Simulation summary

formula & theory & remark & segregation energy relative to the most stable site in bulk Ru (negative = favourable) [eV] \\
\hline
O transport along the (10-13)/[1-210] symmetric tilt grain boundary in hexagonal close-packed Ru & r2SCAN meta-GGA & this method missed its lab check & -1.08 \\